Q: What does r2SCAN give for the (001) surface of LaVO4 (P21/c)?
A: The surface energy is 0.6 J/m2.

Task: estimate the r2SCAN result for Ba8Sr23RuO32 (Pmmm).
Answer: calculated band gap 1.2 eV

Task: estimate the r2SCAN result for Co4GdB4 (P42/nmc).
Answer: formation energy -0.4 eV/atom

Task: estimate the r2SCAN result for the (010) facet of SiNCl (Pca21).
Answer: ionization potential 7.7 eV

Task: estimate the r2SCAN result for CeSi2 (I41/amd) (remark: the magnetic order is undecided).
Answer: magnetic moment 0.3 μB/atom

Task: estimate the r2SCAN result for Zn9Ni3Tm (C2/m).
Answer: formation energy -0.3 eV/atom

Task: estimate the r2SCAN result for CaGe(BO3)2 (R-3).
Answer: formation energy -2.6 eV/atom

Q: What does r2SCAN give for Ti2CrB2 (P4/mbm)?
A: The formation energy is -0.7 eV/atom.

Task: estimate the r2SCAN result for the (5-3-22) surface of Li12Cd6In (R-3).
Answer: surface energy 0.6 J/m2

Q: What does r2SCAN+rVV10, against HSE06's band edges give for a palladium-for-silver substitution in Ag3AsSe4 (Pmn21)?
A: The defect's deepest level, from the nearer band edge is 0.39 eV, the defect's donor level, below the conduction-band bottom is 0.53 eV, the defect's acceptor level, above the valence-band top is 0.83 eV, the defect's classical barrier to capture is 0.41 eV and the peak energy of the acceptor's emission is 0.42 eV.

Task: estimate the PBEsol result for GaSn2Bi (I-42d).
Answer: calculated band gap 0.0 eV

Q: What does LDA give for Fe2VGa (Fm-3m)?
A: The volume is 11 Å³/atom.

Q: What does r2SCAN+rVV10 give for TeSO4 (Cc)?
A: The formation energy is -1.1 eV/atom.

Task: estimate the HSE06 result for MgSr3GeN4 (Pnna).
Answer: calculated band gap 2.6 eV

Task: estimate the BEEF-vdW, on RPBE's structures result for the (10-10) facet of AlTa3C2 (P63/mmc).
Answer: adsorption energy of CO by BEEF-vdW -1.40 eV

Task: estimate the r2SCAN result for the (123) facet of Rh6NbTi5 (Immm).
Answer: adsorption energy of H by r2SCAN -0.85 eV, adsorption energy of OH by r2SCAN -1.946 eV and adsorption energy of H less that of OH by r2SCAN 1.09 eV

Q: What does r2SCAN give for the (10-12) facet of TiY2N3 (P-3m1)?
A: The work function is 2.0 eV.

Q: What does r2SCAN give for the (012) surface of AgGaTeSe (I212121) (remark: on (012), next to Ga and Se)?
A: The barrier to splitting gaseous H2 in r2SCAN is 0.782 eV, the energy of H2's fragments side by side in r2SCAN is 0.01 eV and the transition-state energy for splitting H2 in r2SCAN is 0.78 eV.

Task: estimate the HSE06 result for GeTeS (P21/c).
Answer: calculated least direct gap 1.99 eV

Task: estimate the r2SCAN result for Pt11GaGe24 (P2/m).
Answer: bulk modulus 108 GPa

Q: What does r2SCAN+rVV10 give for Al2TaTi3C2 (P3m1)?
A: The magnetic moment is 0.0 μB/atom.

Task: estimate the the study of a defect (r2SCAN, against HSE06's band edges) result for a cobalt-for-germanium substitution in ordered Ge0.75Si0.25 (P-4m2).
Answer: defect's formation energy in mid-gap, under the growth that favours it 2.64 eV and defect's formation energy in mid-gap on its cheapest site, under the growth that favours it 2.64 eV

Q: What does r2SCAN+rVV10 give for AlCuGeSe4 (I-4)?
A: The bulk modulus is 49 GPa.

Q: What does r2SCAN give for the (121) facet of orthorhombic SnZnN2 (Pna21) (remark: may be polar)?
A: The surface energy is 1.7 J/m2.